ordered Cd0.75Hg0.25S (space group Cm) by DFT (r2SCAN) → electron effective mass 0.12 mₑ
ordered In0.5Ga0.5Se0.5Te0.5 (space group R3m), isolated sheet, thickness 1 layer by DFT (r2SCAN) (remark: doubtful) → electron effective mass 0.17 mₑ
Be3ZnO4 (space group Amm2) by DFT-PBE → electron effective mass 0.46 mₑ
ordered Na0.5Li0.5BaPdH3 (space group P-3m1) by DFT-PBEsol → electron effective mass 0.45 mₑ
ordered Al0.875Ga0.125P0.25As0.75 (space group Imm2) by DFT-PBE → electron effective mass 0.21 mₑ
Ga5AlN6 (space group Cm) by DFT-PBE → electron effective mass 0.18 mₑ
ordered In0.6Ga0.2Al0.2P (space group Imm2) by rev-vdW-DF2 → electron effective mass 0.10 mₑ
Cs2NaLiSiO4 (space group P1) by DFT-PBE → electron effective mass 0.44 mₑ
ordered Sn0.75Ge0.25SSe (space group P3m1), isolated sheet, 2-layer by vdW-DF-C09 → electron effective mass 0.36 mₑ
GaB3As4 (space group P-43m) by DFT (LDA) → electron effective mass 0.26 mₑ
ordered Na0.5Li1.5CO3 (space group C2/m) by DFT-PBEsol → electron effective mass 0.80 mₑ
ordered BeZn2TeS0.5Se1.5 (space group Cm) by DFT-PBEsol → electron effective mass 0.17 mₑ
BN (space group P-6m2), sheet, 1 layer by non-SCC DFTB+LJ (tight binding) → electron effective mass 0.54 mₑ
ordered CuGa0.5Al0.5O2 (space group Pnnm) by DFT (r2SCAN) → electron effective mass 0.55 mₑ
PbF4 (space group I4/mmm), isolated sheet, thickness 1 layer by PBE+D3(BJ) → electron effective mass 1.06 mₑ
K5Sr2Sb3 (space group I4/mmm) by DFT (r2SCAN) → electron effective mass 0.20 mₑ
SnHfSi2O8 (space group P-1) by TASK → electron effective mass 0.48 mₑ
Bi4Sb2Te9, isolated sheet by DFT (r2SCAN) → electron effective mass 0.11 mₑ
ordered Sb2Se0.25S2.75 (space group Pm) by DFT (LDA) → electron effective mass 0.45 mₑ
ordered Ga0.5Al0.5Sb0.5As0.5 (space group I212121) by DFT-PBE → electron effective mass 0.04 mₑ
ordered In0.375Al0.5Ga0.125As (space group Amm2) by DFT (r2SCAN) → electron effective mass 0.11 mₑ
Sn3ZnO4 (space group Pmm2), isolated sheet, 2-layer by r2SCAN+D3(BJ) → electron effective mass 0.70 mₑ
Tl3Al3Se5Te (space group Cm) by r2SCAN+D3(BJ) → electron effective mass 0.16 mₑ
ordered ZrGe0.5Si1.5O6 (space group P2) by DFT (r2SCAN) → electron effective mass 1.05 mₑ
ordered GeS0.4Te0.6 (space group Cm) by DFT-PBE → electron effective mass 0.17 mₑ
FeSeS (space group Pmn21) by DFT-PBEsol → electron effective mass 1.37 mₑ
ordered Sr0.5Ca0.5SnO3 (space group Fm-3m) by DFT-PBE → electron effective mass 0.19 mₑ
Al5GaAs4Sb2 (space group Cm) by DFT-PBE → electron effective mass 0.08 mₑ
PbBr2 (space group Pnma), isolated sheet, thickness 1 layer by r2SCAN+rVV10 → electron effective mass 0.33 mₑ
In3Se2S (space group Cm), sheet, 1 layer by PBEsol+D3 → electron effective mass 0.20 mₑ
ordered LuAl0.5Ga0.5O3 (space group R3) by DFT-PBE → electron effective mass 0.40 mₑ
Ga2CS (space group R3m) by DFT-PBE → electron effective mass 0.32 mₑ